DFT results

Q: What does RPBE//rev-vdW-DF2 give for the reaction Ir(C2H4)2(Cp)* → Ir(cyclo[CCHCHCHCH])(C2H4)2* + H* on Ir(211) precovered with 7.7 O per nm² (1.82 nm² cell)?
A: The barrier height from the adsorbed reactant to the transition state is 1.32 eV.

Q: What does optB88-vdW//rev-vdW-DF2 give for the formation of Rh(CH<sub>2</sub>CHCH)(CO)<sub>2</sub>* and H* from Rh(CH<sub>2</sub>CHCH<sub>2</sub>)(CO)<sub>2</sub>* on the Al/Rh-terminated RhAl(110) slab with CH<sub>3</sub> preadsorbed at a surface density of 5.9 nm⁻² (1.01 nm² cell) (remark: the same calculation in rev-vdW-DF2 missed its lab check on clean surfaces' barriers; the barrier may be too high, as the path starts above the reactants' lowest state; the layer rearranges into a higher form than its reference, and a lower one may exist)?
A: The barrier height from the adsorbed reactant to the transition state is 1.77 eV, the E<sub>TS</sub> − E(gas-phase reactant) is -0.34 eV and the difference in gas-referenced transition-state energy between the covered and clean surfaces (covered − clean) is 1.37 eV.

Q: What does rev-vdW-DF2 give for the reaction Zr(CH3O)(MeCp)(CH3)* → Zr(CH3O)(CH3)* + (MeCp)* on Si-terminated ZrSi2(021) (axes c < a < b) (remark: this method missed its lab check)?
A: The barrier height from the adsorbed reactant to the transition state is 2.08 eV.

Q: What does optB88-vdW//rev-vdW-DF2 give for the elementary step *CH<sub>2</sub>CHCH → *CHCHCH + *H on the Ni/Si-terminated (010) facet of NiSi in the cell setting with b < a < c (remark: the same calculation in rev-vdW-DF2 missed its lab check)?
A: The barrier height from the adsorbed reactant to the transition state is 1.01 eV.